| Crystal | Symmetry | Method | Result |
|---|---|---|---|
| monoclinic cobalt aluminum silicide (CoAlSi) | P2_1/m, #11 | DFT-r2SCAN | mean Co Bader volume 17.3 Å³; mean Al Bader volume 7.0 Å³; mean Si Bader volume 15.9 Å³ |
| RbPbBiBr6 | P-31c | r2SCAN+rVV10 | minimum bismuth–bromine bond distance d_min 2.87 Å; minimum lead–bromine bond distance d_min 3.03 Å; minimum rubidium–bromine bond distance d_min 3.38 Å |
| trigonal lead bismuth selenide (Pb5Bi2Se8) | P-3m1, #164 | r2SCAN+rVV10 | atomic volume 28.9 Å^3/atom |
| tetragonal La2HfN2S2 | I4/mmm, #139 | DFT-r2SCAN | m_h* (ab plane) 0.33 m_e; effective mass of holes in the c direction 3.9 m_e |